When the gas-phase reaction Hf(NHtBu)(OMe)3 → Hf(NH2)(OMe)3 + Me2C=CH2 is calculated with ωB97M-V//PBE0-D3(BJ) (remark: not checked against measurements), the reaction Gibbs energy, ΔrG, at T = 298 K and p = 1 bar is 11 kJ mol⁻¹.